A (001)-oriented surface of Zr3OsO (Cmcm) was studied in DFT-r2SCAN, where its surface formation energy equals 1.8 J m⁻².
Within DFT-r2SCAN, Sc4HfN5 (I4/mmm) is found to have a magnetization M of 0.0 Bohr magnetons per atom.